orthorhombic InAu3 (space group Pmmn), -3% axial strain in the [001] direction / DFT (r2SCAN) (remark: doubtful: two programs disagree under PBEsol) / longest center-to-vertex distance in the Au coordination polyhedron: 3.083 angstrom
monoclinic BiAu2In (space group Pm), under 2 GPa / DFT (PBEsol) / longest center-to-vertex distance in the Au coordination polyhedron: 3.265 angstrom / volume strain ε_V: -2.139 %
eta-Sn4Au (space group Ccce), -1.5% axial strain in the [100] direction / DFT (r2SCAN) / longest center-to-vertex distance in the Au coordination polyhedron: 2.903 angstrom / strain averaged over the two transverse directions: 0.491 %
orthorhombic Sn8AuAg (space group C222) / DFT (r2SCAN) / longest center-to-vertex distance in the Au coordination polyhedron: 2.899 angstrom